DFT results

| compound | symmetry | case | functional | remark | surface energy [J/m2] | experiment |
|---|---|---|---|---|---|---|
| Sb2Te3 | Immm | (100) surface, 8.6 Å film | PBEsol | doubtful: the cells may differ in a second way, such as a distortion that only some of them made, so their differences needn't come from the stated change | 0.25 | - |
| monoclinic HgPb2Sn | Cm, No. 8 | (010) surface plane, slab thickness = 5.1 Å | PBE | doubtful: it includes the strain energy of another functional's geometry | 0.23 | - |
| ε-FeSi | P213 | (001) surface, 11.1 Å film | r²SCAN | doubtful: it includes the strain energy of another functional's geometry | 2.71 | - |
| HfZrS4 | P21/m | (010) surface, 3.8 Å film | PBE | doubtful: it includes the strain energy of another functional's geometry | 0.25 | - |
| scheelite-type AgIO4 | - | (001) surface plane, slab thickness = 5.8 Å | LDA | doubtful: this method may have relaxed the cell to another structure than the given one | 0.45 | - |
| NiAl | R-3m | (11-20) surface, 9.5 Å film | PBEsol | - | 1.94 | - |
| orthorhombic AuPdSn8 | C222, No. 21 | (010) surface plane, slab thickness = 11.7 Å | PBEsol | doubtful: it includes the strain energy of another functional's geometry | 0.41 | - |
| trigonal MgSSeZn | P3m1, No. 156 | (11-20) surface plane, slab thickness = 6.0 Å | revPBE+D3(BJ) | doubtful: it includes the strain energy of another functional's geometry | 0.64 | - |
| orthorhombic lithium thiogallate | - | (100) surface plane, slab thickness = 16.4 Å | PBEsol | - | 0.55 | - |
| monoclinic ZnSnO3 (zinc metastannate) | C2/m, No. 12 | (001) surface plane, slab thickness = 6.0 Å | optB88-vdW | doubtful: it includes the strain energy of another functional's geometry | 0.93 | - |
| wurtzite cadmium oxide | P6_3mc, No. 186 | (11-20) surface plane, slab thickness = 7.3 Å | r²SCAN | - | 0.95 | CdO (Fm-3m): mean surface energy 0.5 J/m² (rough surface enthalpy from heat of dissolution of powder, heat of solution calorimetry) |
| monoclinic Mg5O6Zn | C2/m, No. 12 | (100) surface plane, slab thickness = 12.7 Å | r²SCAN | - | 1.08 | - |